{"compound": "3R-MoSeS", "method": "r2SCAN with spin–orbit coupling", "remark": "The undoped crystal's own electrons and holes change the coefficient by 10 μV/K or more up to 10¹⁸ per cm³ at 900 K, and the second set's often at heavier doping and lower temperature too. Those values hang on the gap, and on giving electrons and holes the same relaxation time. r2SCAN usually makes a gap too narrow. HSE06 gives these bands a gap of 1.33 eV", "undoped Seebeck coefficient (600 K) [μV/K]": -105, "undoped Seebeck coefficient (900 K) [μV/K]": -57}